First-principles data

ωB97M-V/C-PCM//B3LYP-D4 predicts that silicon–oxygen bond rupture by F⁻ in water for the Si(OH)3–OAl(OH)2(H2O) cluster representing aluminum silicate (1 M etchant, 3 more waters treated explicitly, associative channel) (remark: this method missed its lab check; the metal has fewer neighbors than in many solids, so may react far more easily than its film; the metal may hold too few waters; forms with a further bridge, which can be much lower, were left out) has an activation free energy at 25 °C (largest rise from the reactants or any earlier minimum) of 67.4 kJ/mol and a decadic logarithm of the Eyring–Polanyi rate per bond in s⁻¹ at 25 °C with etchant at 1 mol dm⁻³ of 1.0. a collision-limit estimate on PBE0-D3(BJ) gives the gas-phase reaction InBr → In + Br (remark: not checked against measurements; spin-orbit coupling is treated only roughly) an upper bound on log10(k∞/s⁻¹) at 200 °C of -26.8, an upper bound on log10(k∞/s⁻¹) at 300 °C of -19.6 and an upper bound on log10(k∞/s⁻¹) at 400 °C of -14.6. optB88-vdW//r2SCAN+rVV10 gives the reaction TiCl4 → TiCl3* + Cl* on amorphous HfO2 with 6.7 OH per nm² (1.19 nm² cell) (remark: r2SCAN+rVV10 missed its lab check on barriers; a lower path may exist; a proton moves first, over the path's highest saddle; one patch of a glass that a learned potential made) a transition-state energy of a proton's move on adsorption (relative to the separated reactants) of -1.20 eV. DD-PBE0 on HSE06 geometries predicts that B on Si's site next to interstitial Fe in diamond cubic Si in Fd-3m (charge 0, spin 3/2, about C3v symmetry, nucleus: Si with 1 B at 2.13 Å, 3 Si at 2.37 to 2.47 Å and 1 Fe at 2.56 Å, 2.56 Å from the atom with the most spin, mean of 3 alike) (remark: the isotropic part lacks core polarization) has an isotropic ²⁹Si hyperfine parameter A_iso of -3.31 MHz and an A_dip(²⁹Si) (A∥ = A_iso + 2A_dip) of -1.42 MHz. transition-state theory on rev-vdW-DF2//r2SCAN+rVV10 predicts that tetrakis(dimethylamido)molybdenum adsorbed on a full inhibitor layer of acetic acid (bound by AcOH + OH* → C2H3O2* + H2O; 3.4 per nm²), less one molecule per cell, on amorphous SiO2 with 4.1 OH per nm² (1.45 nm² cell, gas at 10 Pa) (remark: not checked against measurements; one patch of a glass that a learned potential made; the slab has a lower form; with estimated vibrations) has a log10 of the equilibrium fractional coverage by the intact molecule at 250 °C, ignoring reactions of -13.0. HSE06 ΔSCF on r2SCAN geometries predicts that a Ga atom (with a share of the trapped electrons; neighbours O at 1.85, 1.87 and 1.90 Å; nearest metal In at 2.80 Å; 1.52 Å from the defect) at an O vacancy holding one H (charge -1; as H on metal; the missing O was bonded to 2 In and 1 Ga; nearest metals Ga at 1.5 Å, In at 1.7 Å, In at 2.3 Å, Ga at 3.8 Å and In at 3.9 Å) in amorphous In-Ga-Zn-O (In:Ga:Zn = 2:1:1) (remark: not checked against measurements; a learned potential made the glass; metals trap two of the electrons, and in HSE06 such forms are almost never as stable as charge +1; without the cell's charged background, about 0.2 eV higher per unit of positive charge) has a core-electron binding energy shift ΔCEBE of Ga 2p from the Ga mean in the defect-free film of -0.29 eV. scalar-relativistic r2SCAN gives an isolated pair of neutral N and Pd atoms (lowest electronic state found) a relative energy E_rel of the second-lowest vs. the lowest electronic configuration found at 1.6 Å of 0.84 eV. r2SCAN+rVV10//rev-vdW-DF2 predicts that the reaction Ti(N(CH3)2)4* + H* → Ti(N(CH3)2)3* + HN(CH3)2* on Si-terminated C49-TiSi2(021) (axes a < c < b) (remark: the same calculation in rev-vdW-DF2 missed its lab check; the saddle is only one stage's, and another may be higher; DFT didn't follow the whole path) has an energy barrier measured from the isolated adsorbed reactants of 0.97 eV. r²SCAN predicts that an O vacancy in the near-interface region of a SiO2/Si3N4 heterostructure (2-coordinated site (all Si) in amorphous Si3N4, 0.2 Å away from interface 1) (remark: one site in one model; the defect moves or rebonds away from this site; not converged with the cell's size; the same calculation in HSE06 missed its lab check) has an effective Hubbard correlation energy U of the defect at charge +1 of -1.02 eV. rev-vdW-DF2 gives an antiparallel bilayer of SnSe2 in AbC AcB stacking (under a vertical pressure of 8 GPa, sites lettered from the bottom, anions in capitals) (remark: not checked against measurements; sensitive to the choice of valence shells) an interlayer distance between facing atomic planes of 2.257 angstrom. CCSD(T)//ωB97X-D3(BJ) predicts that the unimolecular decomposition of Nb(O)H(g) to NbO(g) and H(g) (remark: not checked against measurements; some of this molecule's thresholds have a large triples correction) has a bond strength (BDE, 0 K) of 2.70 eV. optB88-vdW//rev-vdW-DF2 gives *AlCl3F → *AlCl2F + *Cl on Al3Ta(110) (Al-terminated) (remark: this method puts whole depositions too far uphill) a reaction energy for separately adsorbed reactants and products of -0.12 eV.